compound	symmetry	system	theory	γ_surf [J/m^2]
monoclinic Fe₂Al₃Si₃	#14	(011) slab, non-spin-polarized	r2SCAN meta-GGA	1.70
Zn16TeSe15	Cm	(021) surface	r2SCAN meta-GGA	0.37